Calculated properties

1. rock-salt PbS [Fm-3m], (001) surface, 11.7 Å film: HSE theoretical Eg (direct) 1.647 eV [measured: bulk PbS (rocksalt, Fm-3m): smallest direct gap 0.41 eV (300 K, direct)]
2. TiAl3-type TaPd3, (100) facet, film thickness 7.9 Å: LDA WF 5.1 eV
3. ordered Ga0.25Al0.75As [#6], aluminum-site germanium (Ge_Al) (site 1 of 6), with 16.7% germanium: GGA-PBE lattice parameter a 7.070 Å, length of lattice vector b 4.092 Å, c 13.51 Å, mean dopant-site bond length (CN = 4) 2.539 Å, per-atom volume change ΔV/V0 1.809 %
4. CoNiAs2 [P-3m1]: GGA-PBE lattice parameter a 3.616 Å, c 5.021 Å, density 7.812 g/cc, average nearest-neighbor distance ⟨dNN⟩ 2.424 Å, closest atom–atom distance 2.411 Å
5. ordered Sr1.5Ca1.5Hg2 [#38]: LDA (remark: doubtful: it includes the strain energy of another functional's geometry) formation enthalpy -0.5 eV atom⁻¹
6. magnesium oxide (MgO) [#139], neutral magnesium vacancy (V_Mg), -1.2% biaxial (001) strain, 32-atom supercell, Mg-rich conditions: GGA-PBE energy of formation 8.2 eV
7. Th2SbN2 [I4/mmm], Sn substituting for Sb, under -2% of biaxial strain in the (001) plane, 1 in 5: r²SCAN+SOC density of electronic states g(E) within roughly 0.4 eV on either side of the Fermi level 0.262 states/eV per atom
8. ordered GaP0.8As0.2 [#8], (010) facet, film thickness 7.8 Å: SevenNet-l3i5 (machine-learned potential) E_surf 0.7 J/m2
9. ZrPt2Se2S4, sheet: r²SCAN average nearest-neighbor distance ⟨dNN⟩ 2.435 Å, vertical distance between the top and bottom atoms 2.911 Å, lattice parameter a 6.172 Å, length of lattice vector b 10.66 Å, mean bond length at the Zr site for 6-fold coordination 2.626 Å, mean bond length at the Pt site for 6-fold coordination 2.446 Å
10. Mg4SnGeSi2N8 [P1], neutral Mg-on-Si antisite (site 2 of 2), 32-atom cell: r²SCAN M_tot per cell 2 μB, maximum local spin moment 0.310 μB
11. B2 WMo [Pm-3m], (110) surface, 17.8 Å film: GGA-PBEsol density of electronic states g(E) within roughly 0.2 eV on either side of the Fermi level 0.649 states/eV per atom
12. LiAgO [I4/mmm]: SevenNet-0 (machine-learned potential) formation enthalpy -1.0 eV atom⁻¹
13. SiGe2S6 [#5]: r²SCAN average electron effective mass 0.55 m0
14. GeSb2Se4 [R3m]: LDA (remark: doubtful: the gap is so narrow that the bands may be inverted) average electron effective mass 0.16 m0
15. MoVS2Se2 [P-6m2]: r²SCAN density of electronic states g(E) within roughly 0.4 eV on either side of the Fermi level 0.089 states/eV per atom, near-EF spin polarization -18.47 %, maximum local spin moment 1.082 μB
16. platinum nickel silicide (PtNiSi2), (010)-oriented slab, thickness t ≈ 12 Å (ordered-cell indices), Ir substitution at the outermost Pt sites: GGA-PBEsol WF 4.9 eV
17. iridium cobalt silicide (IrCoSi2) [#4], (001) facet, film thickness 13.9 Å: HSEsol (remark: doubtful: the step to a band edge, which was taken from another method's bands, may not hold here) WF 4.5 eV
18. Mn-Fe-Co compound MnFe2Co2 [#44], cobalt-site iridium (Ir_Co) (next to 3 Co, 5 Fe and 4 Mn), 1 out of 14: GGA-PBEsol (remark: doubtful) density of electronic states g(E) within roughly 0.4 eV on either side of the Fermi level 1.461 states/eV per atom, near-EF spin polarization -4.79 %, M_tot per cell 23.75 μB, maximum local spin moment 1.970 μB
19. TaNbS2Se2 [#156]: PBE+D3(BJ) lattice parameter a 3.360 Å, c 23.92 Å
20. strontium aluminum silicide (SrAl2Si2) [#164], (11-20) facet, film thickness 6.3 Å: GGA-PBE E_surf 0.8 J/m2
21. sodium cadmium arsenide (Na5Cd2As3) [#139], neutral sodium interstitial (Na_i), supercell of 30 atoms: r²SCAN density of electronic states g(E) within roughly 0.4 eV on either side of the Fermi level 0.129 states/eV per atom
22. Co-Zn compound CoZn [#194], (10-10) facet, film thickness 4.5 Å: WC density of electronic states g(E) within roughly 0.2 eV on either side of the Fermi level 0.981 states/eV per atom, near-EF spin polarization -54.52 %, maximum local spin moment 1.540 μB
23. NbPSe [#71], (100) facet, film thickness 6.9 Å: GGA-PBEsol density of electronic states g(E) within roughly 0.2 eV on either side of the Fermi level 0.607 states/eV per atom
24. Lu-Al compound LuAl3 [#194], (0001) facet, film thickness 6.9 Å: r²SCAN (remark: doubtful) density of electronic states g(E) within roughly 0.2 eV on either side of the Fermi level 0.392 states/eV per atom
25. GeSi3C3Sn [P3m1], (11-20) surface, 5.1 Å film: GGA-PBE average nearest-neighbor distance ⟨dNN⟩ 1.938 Å, film thickness t from the outermost nuclear positions 4.889 Å, closest atom–atom distance 1.728 Å
26. ordered InAs0.5P0.5 [#115], neutral arsenic-on-indium antisite (As_In), 32 atoms per supercell, pure elements as reference: GGA-PBEsol energy of formation 1.7 eV
27. SiPBr [#46], bromine-site sulfur (S_Br), 1 out of 10: PBE+D3(BJ) lattice parameter a 5.731 Å, length of lattice vector b 4.911 Å, c 11.14 Å, mean dopant-site bond length (CN = 2) 2.165 Å, per-atom volume change ΔV/V0 -1.038 %
28. ferroelectric LiNbO3 [R3c]: GGA-PBE (remark: doubtful: it includes the strain energy of another functional's geometry) formation enthalpy -2.5 eV atom⁻¹ [measured: formation enthalpy -1365.2 kJ/mol (hexagonal, 298 K)]
29. aluminum chloride (AlCl3) [#12]: GW (G0W0 from PBE) theoretical band gap 7.9 eV
30. ordered WGe0.8Si1.2 [#1], neutral germanium vacancy (V_Ge) (site 2 of 4), 30 atoms per supercell, pure elements as reference: GGA-PBEsol energy of formation 1.9 eV
31. Bi3SbSe3Te3 [Cm], (010) surface, 8.5 Å film: GGA-PBE ionisation energy 4.5 eV
32. Ti-Ta-Al compound TiTaAl2 [#38]: GGA-PBEsol lattice parameter a 2.804 Å, length of lattice vector b 5.604 Å, c 24.60 Å